DFT results

Ge$_{2}$BiIn$_{3}$S$_{8}$ [C222] was studied in GGA-PBE, where its formation energy equals -0.29 eV/atom.